Task: estimate the r²SCAN+rVV10 result for aminated monoclinic HfO2(001), with 3.8 bridging NH2 and 3.8 bridging OH per nm², after replacing 0.9 NH2 per nm² by Br (1.05 nm² supercell) (remark: a rebuilt layer, which a real surface needn't reach; from a provisional projection; the starting surface has a lower form).
Answer: Br-Hf ICOHP (avg.), added Br attached to 1 Hf -3.27 eV and average covalent bond order ICOBI between Br and Hf for newly added Br bonded to 1 Hf 0.58